Simulation summary

compound	space group	system	functional	result
monoclinic wolframite ScNbO4	-	+2% (001) biaxial strain	rSCAN	conduction-band effective mass 1.71 m_0
ZrGe2SiO8	C2	-	DFT-PBE	theoretical energy band gap 4.23 eV